* SrPb3S4 (R-3m), +0.5% uniaxial strain along [1-100]: PET-OMAD-S (machine-learned potential) total energy per atom referenced to zero strain 0.106 meV/atom, uniaxial tensile stress (negative in compression) 0.257 GPa